Task: estimate the LAK with a full core hole on r2SCAN geometries result for an O atom (neighbours In at 2.08 Å (which has 5 O), In at 2.10 Å (6 O), In at 2.13 Å (5 O); 2.38 Å from the defect) at an O vacancy (charge +2; the missing O was bonded to 3 In and 1 Ga; nearest metals In at 2.1 Å, Ga at 2.2 Å, In at 2.3 Å, In at 2.6 Å and Ga at 3.4 Å) in non-crystalline In-Ga oxide of metal composition In:Ga = 1:1 (1 eV broadening applied, energy calibrant: measured ZnO peak) (remark: not checked against measurements; a learned potential made the glass).
Answer: σ_peak (O K-edge absorption, 1st of 3 peaks) 1.14 Mb, O K-edge absorption cross section at the 2nd of 3 peaks 0.51 Mb and peak absorption cross section σ_peak at the oxygen K edge (3rd peak out of 3) 0.65 Mb

Q: What does LAK with a full core hole on r2SCAN geometries give for an O atom (neighbours Ga at 1.86 Å (which has 4 O), Zn at 1.94 Å (4 O), In at 2.21 Å (6 O)) in low-density a-InGaZnO4 (ρ = 5.24 g/cm³) (defect-free quenched configuration #5, spectral broadening 1 eV, measured ZnO peak used as the energy calibration standard) (remark: not checked against measurements; a learned potential made the glass)?
A: The σ_peak (O K-edge absorption, 1st of 4 peaks) is 1.04 Mb, the O K-edge absorption cross section at the 2nd of 4 peaks is 0.78 Mb, the peak absorption cross section σ_peak at the oxygen K edge (3rd peak out of 4) is 0.48 Mb and the σ_abs at the 4th of 4 O K-edge maxima is 0.49 Mb.

Q: What does r2SCAN with a full core hole give for an O atom (neighbours Ga at 1.81 Å (which has 4 O), Ga at 1.83 Å (4 O), Zn at 1.99 Å (4 O)) in non-crystalline Ga-Zn oxide of metal composition Ga:Zn = 1:2 (defect-free quenched configuration #1, spectral broadening 1 eV, measured ZnO peak used as the energy calibration standard) (remark: not checked against measurements; a learned potential made the glass)?
A: The σ_peak (O K-edge absorption, 1st of 4 peaks) is 1.21 Mb, the O K-edge absorption cross section at the 2nd of 4 peaks is 0.96 Mb, the peak absorption cross section σ_peak at the oxygen K edge (3rd peak out of 4) is 0.34 Mb and the σ_abs at the 4th of 4 O K-edge maxima is 0.38 Mb.

Task: estimate the r2SCAN with a full core hole result for an O atom (neighbours Zn at 2.01 Å (which has 4 O), Zn at 2.04 Å (5 O), In at 2.16 Å (6 O), In at 2.17 Å (5 O)) in amorphous In-Zn oxide (In:Zn = 1:2) (defect-free, quenched sample 6, 1 eV broadening, energy scale calibrated to ZnO's measured peak) (remark: not checked against measurements; a learned potential made the glass).
Answer: σ_peak (O K-edge absorption, 1st of 2 peaks) 0.84 Mb and O K-edge absorption cross section at the 2nd of 2 peaks 0.93 Mb

Task: estimate the r2SCAN with half a core hole result for an O atom (neighbours Ga at 1.89 Å (which has 5 O), Ga at 1.95 Å (6 O), Ga at 2.02 Å (5 O)) in non-crystalline In-Ga oxide of metal composition In:Ga = 1:5 (defect-free quenched configuration #8, spectral broadening 1 eV, measured ZnO peak used as the energy calibration standard) (remark: not checked against measurements; a learned potential made the glass).
Answer: σ_peak (O K-edge absorption, 1st of 5 peaks) 1.20 Mb, O K-edge absorption cross section at the 2nd of 5 peaks 0.87 Mb, peak absorption cross section σ_peak at the oxygen K edge (3rd peak out of 5) 0.91 Mb, σ_abs at the 4th of 5 O K-edge maxima 0.78 Mb and σ_abs at the 5th of 5 O K-edge maxima 0.63 Mb

Q: What does r2SCAN with half a core hole give for an O atom (neighbours Zn at 1.92 Å (which has 4 O), In at 2.12 Å (6 O), Zn at 2.16 Å (5 O), In at 2.16 Å (5 O)) in a-In–Ga–Zn–O with cation ratio In:Ga:Zn = 5:1:6 (defect-free quenched configuration #7, spectral broadening 1 eV, measured ZnO peak used as the energy calibration standard) (remark: not checked against measurements; a learned potential made the glass)?
A: The σ_peak (O K-edge absorption, 1st of 3 peaks) is 0.84 Mb, the O K-edge absorption cross section at the 2nd of 3 peaks is 0.92 Mb and the peak absorption cross section σ_peak at the oxygen K edge (3rd peak out of 3) is 0.48 Mb.

Task: estimate the r2SCAN with half a core hole result for an O atom (neighbours Ga at 1.89 Å (which has 4 O), Ga at 1.93 Å (4 O), In at 2.30 Å (6 O), In at 2.32 Å (5 O)) in non-crystalline In-Ga oxide of metal composition In:Ga = 3:1 (defect-free quenched configuration #6, spectral broadening 1 eV, measured ZnO peak used as the energy calibration standard) (remark: not checked against measurements; a learned potential made the glass).
Answer: O K-edge peak absorption cross section (single peak) 1.40 Mb

Q: What does LAK with a full core hole on r2SCAN geometries give for the mean spectrum of 8 random O atoms in a-In–Ga–Zn–O with cation ratio In:Ga:Zn = 3:2:1 (defect-free quenched configuration #4, spectral broadening 1 eV, measured ZnO peak used as the energy calibration standard) (remark: not checked against measurements; a learned potential made the glass)?
A: The O K-edge peak absorption cross section (single peak) is 0.98 Mb.

Q: What does r2SCAN with a full core hole give for an O atom (neighbours Zn at 1.90 Å (which has 2 O), Zn at 1.96 Å (4 O), Zn at 2.03 Å (5 O), Zn at 2.08 Å (4 O); 2.83 Å from the defect) at an O vacancy (charge 0; the missing O was bonded to 1 In and 2 Zn; nearest metals Zn at 1.2 Å, In at 1.8 Å, Zn at 2.5 Å, Zn at 3.3 Å and Zn at 3.3 Å) in amorphous In-Ga-Zn oxide (In:Ga:Zn = 2:1:3) (1 eV broadening, energy scale calibrated to ZnO's measured peak) (remark: not checked against measurements; a learned potential made the glass)?
A: The σ_peak (O K-edge absorption, 1st of 2 peaks) is 1.04 Mb and the O K-edge absorption cross section at the 2nd of 2 peaks is 1.12 Mb.

Q: What does r2SCAN with a full core hole give for an O atom (of a hydroxyl; neighbours Zn at 1.99 Å (which has 4 O), In at 2.16 Å (6 O), Ga at 2.30 Å (5 O); H at 0.973 Å; 0.97 Å from the defect) at interstitial H (charge +1; as a hydroxyl; nearest metals Zn at 2.5 Å, In at 2.7 Å, Ga at 2.8 Å, Ga at 3.0 Å and In at 3.1 Å) in amorphous In-Ga-Zn oxide (In:Ga:Zn = 3:1:2) (1 eV broadening, energy scale calibrated to ZnO's measured peak) (remark: not checked against measurements; a learned potential made the glass; the structure isn't a minimum in HSE06)?
A: The O K-edge peak absorption cross section (single peak) is 1.48 Mb.

Task: estimate the r2SCAN with a full core hole result for an O atom (neighbours Zn at 1.91 Å (which has 4 O), In at 2.04 Å (4 O), In at 2.11 Å (5 O); 2.33 Å from the defect) at an O vacancy (charge 0; the missing O was bonded to 2 In and 2 Zn; nearest metals Zn at 1.5 Å, In at 1.9 Å, In at 2.3 Å, Zn at 2.3 Å and Zn at 3.5 Å) in a-In–Ga–Zn–O with cation ratio In:Ga:Zn = 3:1:1 (1 eV broadening applied, energy calibrant: measured ZnO peak) (remark: not checked against measurements; a learned potential made the glass; it may ionize in a larger cell).
Answer: σ_peak (O K-edge absorption, 1st of 3 peaks) 1.00 Mb, O K-edge absorption cross section at the 2nd of 3 peaks 0.50 Mb and peak absorption cross section σ_peak at the oxygen K edge (3rd peak out of 3) 0.44 Mb

Q: What does r2SCAN with a full core hole give for an O atom (of a hydroxyl; neighbours In at 2.26 Å (which has 5 O), In at 2.26 Å (6 O), In at 2.30 Å (5 O); H at 1.020 Å; 1.02 Å from the defect) at interstitial H (charge +1; as a hydroxyl; nearest metals In at 2.6 Å, In at 2.6 Å, In at 2.6 Å, In at 2.8 Å and Zn at 2.8 Å) in amorphous In-Zn oxide (In:Zn = 5:1) (1 eV broadening, energy scale calibrated to ZnO's measured peak) (remark: not checked against measurements; a learned potential made the glass; includes a lasting rearrangement of the glass)?
A: The σ_peak (O K-edge absorption, 1st of 3 peaks) is 0.74 Mb, the O K-edge absorption cross section at the 2nd of 3 peaks is 1.35 Mb and the peak absorption cross section σ_peak at the oxygen K edge (3rd peak out of 3) is 0.34 Mb.

Q: What does LAK with a full core hole on r2SCAN geometries give for an O atom (neighbours Ga at 1.85 Å (which has 5 O), In at 2.08 Å (5 O), In at 2.11 Å (5 O)) in a-In–Ga–Zn–O with cation ratio In:Ga:Zn = 10:1:1 (defect-free quenched configuration #7, spectral broadening 1 eV, measured ZnO peak used as the energy calibration standard) (remark: not checked against measurements; a learned potential made the glass)?
A: The σ_peak (O K-edge absorption, 1st of 2 peaks) is 1.07 Mb and the O K-edge absorption cross section at the 2nd of 2 peaks is 0.85 Mb.

Task: estimate the r2SCAN with half a core hole result for an O atom (neighbours In at 2.05 Å (which has 5 O), In at 2.09 Å (6 O), In at 2.19 Å (6 O); 2.94 Å from the defect) at an O vacancy (charge 0; the missing O was bonded to 1 In, 2 Ga and 1 Zn; nearest metals Ga at 1.6 Å, Ga at 1.6 Å, In at 2.2 Å, Zn at 2.4 Å and In at 3.7 Å) in a-In–Ga–Zn–O with cation ratio In:Ga:Zn = 2:1:1 (1 eV broadening applied, energy calibrant: measured ZnO peak) (remark: not checked against measurements; a learned potential made the glass).
Answer: σ_peak (O K-edge absorption, 1st of 2 peaks) 0.91 Mb and O K-edge absorption cross section at the 2nd of 2 peaks 0.98 Mb

Q: What does r2SCAN with a full core hole give for an O atom (neighbours Ga at 1.97 Å (which has 4 O), Ga at 1.98 Å (4 O), Zn at 1.99 Å (4 O), In at 2.31 Å (5 O); 1.99 Å from the defect) at an O vacancy (charge +2; the missing O was bonded to 1 Ga and 3 Zn; nearest metals Zn at 1.7 Å, Zn at 2.4 Å, Ga at 2.4 Å, Zn at 3.0 Å and Ga at 3.3 Å) in a-In–Ga–Zn–O with cation ratio In:Ga:Zn = 1:1:2 (1 eV broadening applied, energy calibrant: measured ZnO peak) (remark: not checked against measurements; a learned potential made the glass; includes a lasting rearrangement of the glass)?
A: The σ_peak (O K-edge absorption, 1st of 4 peaks) is 1.03 Mb, the O K-edge absorption cross section at the 2nd of 4 peaks is 0.61 Mb, the peak absorption cross section σ_peak at the oxygen K edge (3rd peak out of 4) is 0.59 Mb and the σ_abs at the 4th of 4 O K-edge maxima is 0.54 Mb.

Q: What does r2SCAN with a full core hole give for an O atom (neighbours Ga at 1.91 Å (which has 5 O), Ga at 1.93 Å (5 O), Ga at 1.94 Å (5 O)) in a-Ga2O3 (defect-free quenched configuration #5, spectral broadening 1 eV, measured ZnO peak used as the energy calibration standard) (remark: not checked against measurements; a learned potential made the glass)?
A: The σ_peak (O K-edge absorption, 1st of 5 peaks) is 1.12 Mb, the O K-edge absorption cross section at the 2nd of 5 peaks is 0.88 Mb, the peak absorption cross section σ_peak at the oxygen K edge (3rd peak out of 5) is 0.65 Mb, the σ_abs at the 4th of 5 O K-edge maxima is 0.51 Mb and the σ_abs at the 5th of 5 O K-edge maxima is 0.51 Mb.

Task: estimate the LAK with a full core hole on r2SCAN geometries result for an O atom (neighbours Zn at 1.92 Å (which has 3 O), In at 2.06 Å (6 O), In at 2.09 Å (4 O); 2.63 Å from the defect) at an O vacancy (charge +2; the missing O was bonded to 3 In; nearest metals In at 2.4 Å, In at 2.5 Å, Zn at 2.8 Å, In at 3.2 Å and In at 3.4 Å) in non-crystalline In-Zn oxide of metal composition In:Zn = 2:1 (1 eV broadening applied, energy calibrant: measured ZnO peak) (remark: not checked against measurements; a learned potential made the glass).
Answer: σ_peak (O K-edge absorption, 1st of 3 peaks) 0.94 Mb, O K-edge absorption cross section at the 2nd of 3 peaks 0.62 Mb and peak absorption cross section σ_peak at the oxygen K edge (3rd peak out of 3) 0.54 Mb

Q: What does r2SCAN with a full core hole give for an O atom (neighbours Ga at 1.85 Å (which has 4 O), Ga at 1.94 Å (4 O), In at 2.14 Å (5 O)) in a-In–Ga–Zn–O with cation ratio In:Ga:Zn = 1:4:1 (defect-free quenched configuration #6, spectral broadening 1 eV, measured ZnO peak used as the energy calibration standard) (remark: not checked against measurements; a learned potential made the glass)?
A: The σ_peak (O K-edge absorption, 1st of 3 peaks) is 1.19 Mb, the O K-edge absorption cross section at the 2nd of 3 peaks is 1.00 Mb and the peak absorption cross section σ_peak at the oxygen K edge (3rd peak out of 3) is 0.38 Mb.

Task: estimate the LAK with a full core hole on r2SCAN geometries result for an O atom (neighbours Ga at 1.84 Å (which has 4 O), Zn at 1.98 Å (4 O), Ga at 2.01 Å (5 O), Zn at 2.16 Å (5 O)) in a-In–Ga–Zn–O with cation ratio In:Ga:Zn = 1:3:2 (defect-free quenched configuration #6, spectral broadening 1 eV, measured ZnO peak used as the energy calibration standard) (remark: not checked against measurements; a learned potential made the glass).
Answer: σ_peak (O K-edge absorption, 1st of 3 peaks) 1.43 Mb, O K-edge absorption cross section at the 2nd of 3 peaks 0.48 Mb and peak absorption cross section σ_peak at the oxygen K edge (3rd peak out of 3) 0.44 Mb

Q: What does r2SCAN with half a core hole give for an O atom (neighbours Ga at 1.86 Å (which has 4 O), Ga at 2.08 Å (4 O), In at 2.13 Å (5 O), In at 2.47 Å (6 O); 2.46 Å from the defect) at an O vacancy (charge 0; the missing O was bonded to 1 In and 2 Ga; nearest metals In at 1.8 Å, Ga at 1.8 Å, Ga at 2.7 Å, Ga at 3.0 Å and In at 3.6 Å) in non-crystalline In-Ga oxide of metal composition In:Ga = 2:1 (1 eV broadening applied, energy calibrant: measured ZnO peak) (remark: not checked against measurements; a learned potential made the glass; the structure isn't a minimum in HSE06; it may ionize in a larger cell)?
A: The σ_peak (O K-edge absorption, 1st of 4 peaks) is 1.00 Mb, the O K-edge absorption cross section at the 2nd of 4 peaks is 0.87 Mb, the peak absorption cross section σ_peak at the oxygen K edge (3rd peak out of 4) is 0.93 Mb and the σ_abs at the 4th of 4 O K-edge maxima is 0.88 Mb.

Task: estimate the LAK with a full core hole on r2SCAN geometries result for an O atom (neighbours In at 2.14 Å (which has 6 O), In at 2.16 Å (6 O), In at 2.16 Å (6 O), In at 2.20 Å (6 O)) in a-In2O3 (defect-free quenched configuration #5, spectral broadening 1 eV, measured ZnO peak used as the energy calibration standard) (remark: not checked against measurements; a learned potential made the glass).
Answer: σ_peak (O K-edge absorption, 1st of 2 peaks) 1.38 Mb and O K-edge absorption cross section at the 2nd of 2 peaks 0.87 Mb

Q: What does r2SCAN with a full core hole give for an O atom (neighbours Ga at 1.83 Å (which has 4 O), Ga at 1.87 Å (4 O), Ga at 2.04 Å (5 O)) in non-crystalline Ga-Zn oxide of metal composition Ga:Zn = 2:1 (defect-free quenched configuration #1, spectral broadening 1 eV, measured ZnO peak used as the energy calibration standard) (remark: not checked against measurements; a learned potential made the glass)?
A: The σ_peak (O K-edge absorption, 1st of 2 peaks) is 0.91 Mb and the O K-edge absorption cross section at the 2nd of 2 peaks is 1.05 Mb.

Task: estimate the r2SCAN with half a core hole result for an O atom (neighbours In at 2.08 Å (which has 6 O), In at 2.16 Å (6 O), In at 2.18 Å (6 O)) in a-In–Ga–Zn–O with cation ratio In:Ga:Zn = 2:3:1 (defect-free quenched configuration #1, spectral broadening 1 eV, measured ZnO peak used as the energy calibration standard) (remark: not checked against measurements; a learned potential made the glass).
Answer: σ_peak (O K-edge absorption, 1st of 2 peaks) 0.97 Mb and O K-edge absorption cross section at the 2nd of 2 peaks 0.90 Mb

Task: estimate the r2SCAN with a full core hole result for the mean spectrum of 8 random O atoms in non-crystalline Ga-Zn oxide of metal composition Ga:Zn = 5:1 (defect-free quenched configuration #5, spectral broadening 1 eV, measured ZnO peak used as the energy calibration standard) (remark: not checked against measurements; a learned potential made the glass).
Answer: O K-edge peak absorption cross section (single peak) 1.08 Mb

Task: estimate the LAK with a full core hole on r2SCAN geometries result for an O atom (of a hydroxyl; neighbours Ga at 1.87 Å (which has 4 O), In at 2.17 Å (6 O); H at 1.016 Å; 1.02 Å from the defect) at interstitial H (charge +1; as a hydroxyl; nearest metals Ga at 2.3 Å, In at 2.5 Å, Ga at 2.7 Å, Ga at 2.8 Å and In at 3.1 Å) in non-crystalline In-Ga oxide of metal composition In:Ga = 1:2 (1 eV broadening applied, energy calibrant: measured ZnO peak) (remark: not checked against measurements; a learned potential made the glass).
Answer: σ_peak (O K-edge absorption, 1st of 2 peaks) 0.74 Mb and O K-edge absorption cross section at the 2nd of 2 peaks 1.49 Mb

Task: estimate the LAK with a full core hole on r2SCAN geometries result for an O atom (neighbours Zn at 1.90 Å (which has 4 O), Zn at 1.91 Å (4 O), Zn at 1.94 Å (4 O), Zn at 2.36 Å (5 O)) in non-crystalline In-Zn oxide of metal composition In:Zn = 1:1 (defect-free quenched configuration #5, spectral broadening 1 eV, measured ZnO peak used as the energy calibration standard) (remark: not checked against measurements; a learned potential made the glass).
Answer: σ_peak (O K-edge absorption, 1st of 4 peaks) 1.15 Mb, O K-edge absorption cross section at the 2nd of 4 peaks 0.71 Mb, peak absorption cross section σ_peak at the oxygen K edge (3rd peak out of 4) 0.51 Mb and σ_abs at the 4th of 4 O K-edge maxima 0.47 Mb

Q: What does LAK with a full core hole on r2SCAN geometries give for an O atom (neighbours Zn at 1.94 Å (which has 4 O), Zn at 1.97 Å (4 O), Zn at 1.98 Å (4 O), Zn at 2.05 Å (3 O); 2.85 Å from the defect) at an O vacancy (charge 0; the missing O was bonded to 4 Zn; nearest metals Zn at 1.3 Å, Zn at 1.7 Å, Zn at 1.8 Å, Zn at 2.9 Å and Zn at 3.5 Å) in non-crystalline Ga-Zn oxide of metal composition Ga:Zn = 1:5 (1 eV broadening applied, energy calibrant: measured ZnO peak) (remark: not checked against measurements; a learned potential made the glass)?
A: The σ_peak (O K-edge absorption, 1st of 2 peaks) is 1.21 Mb and the O K-edge absorption cross section at the 2nd of 2 peaks is 0.53 Mb.

Q: What does r2SCAN with a full core hole give for an O atom (neighbours Ga at 1.89 Å (which has 5 O), Zn at 2.04 Å (4 O), In at 2.19 Å (6 O), In at 2.32 Å (7 O)) in a-In–Ga–Zn–O with cation ratio In:Ga:Zn = 1:2:1 (defect-free quenched configuration #7, spectral broadening 1 eV, measured ZnO peak used as the energy calibration standard) (remark: not checked against measurements; a learned potential made the glass)?
A: The σ_peak (O K-edge absorption, 1st of 4 peaks) is 1.07 Mb, the O K-edge absorption cross section at the 2nd of 4 peaks is 0.81 Mb, the peak absorption cross section σ_peak at the oxygen K edge (3rd peak out of 4) is 0.47 Mb and the σ_abs at the 4th of 4 O K-edge maxima is 0.39 Mb.

Q: What does r2SCAN with half a core hole give for an O atom (neighbours Ga at 1.85 Å (which has 4 O), In at 2.15 Å (6 O), In at 2.20 Å (5 O)) in a-In–Ga–Zn–O with cation ratio In:Ga:Zn = 5:1:3 (defect-free quenched configuration #5, spectral broadening 1 eV, measured ZnO peak used as the energy calibration standard) (remark: not checked against measurements; a learned potential made the glass)?
A: The σ_peak (O K-edge absorption, 1st of 2 peaks) is 0.83 Mb and the O K-edge absorption cross section at the 2nd of 2 peaks is 1.10 Mb.

Task: estimate the LAK with a full core hole on r2SCAN geometries result for an O atom (neighbours Zn at 1.96 Å (which has 4 O), Zn at 2.04 Å (4 O), Zn at 2.05 Å (4 O), In at 2.14 Å (5 O); 2.43 Å from the defect) at an O vacancy (charge +2; the missing O was bonded to 1 In and 3 Zn; nearest metals Zn at 1.8 Å, Zn at 2.0 Å, Zn at 2.2 Å, In at 2.4 Å and Ga at 3.5 Å) in a-In–Ga–Zn–O with cation ratio In:Ga:Zn = 1:1:4 (1 eV broadening applied, energy calibrant: measured ZnO peak) (remark: not checked against measurements; a learned potential made the glass).
Answer: σ_peak (O K-edge absorption, 1st of 2 peaks) 1.24 Mb and O K-edge absorption cross section at the 2nd of 2 peaks 0.56 Mb

Task: estimate the r2SCAN with half a core hole result for an O atom (neighbours Ga at 1.88 Å (which has 4 O), Zn at 1.93 Å (4 O), Ga at 1.96 Å (5 O)) in non-crystalline Ga-Zn oxide of metal composition Ga:Zn = 1:1 (defect-free quenched configuration #1, spectral broadening 1 eV, measured ZnO peak used as the energy calibration standard) (remark: not checked against measurements; a learned potential made the glass).
Answer: σ_peak (O K-edge absorption, 1st of 5 peaks) 1.13 Mb, O K-edge absorption cross section at the 2nd of 5 peaks 1.25 Mb, peak absorption cross section σ_peak at the oxygen K edge (3rd peak out of 5) 0.63 Mb, σ_abs at the 4th of 5 O K-edge maxima 0.52 Mb and σ_abs at the 5th of 5 O K-edge maxima 0.55 Mb

Task: estimate the LAK with a full core hole on r2SCAN geometries result for an O atom (neighbours Zn at 1.96 Å (which has 4 O), Zn at 2.00 Å (4 O), Zn at 2.05 Å (4 O), Zn at 2.19 Å (4 O), In at 2.60 Å (6 O)) in a-In–Ga–Zn–O with cation ratio In:Ga:Zn = 1:3:6 (defect-free quenched configuration #5, spectral broadening 1 eV, measured ZnO peak used as the energy calibration standard) (remark: not checked against measurements; a learned potential made the glass).
Answer: σ_peak (O K-edge absorption, 1st of 2 peaks) 1.15 Mb and O K-edge absorption cross section at the 2nd of 2 peaks 0.51 Mb